First-principles data

| formula | space group | system | functional | remark | density of states within about 0.4 eV of the Fermi level [states/eV per atom] |
|---|---|---|---|---|---|
| tetragonal Li4IrO5 | #87 | F_O defect (next to 1 Ir and 5 Li), 6.67% F-doped | r²SCAN+D3(BJ)-ATM | doubtful: the average over energy may be far from the value at the Fermi level itself, and can even change the other way | 0.478 |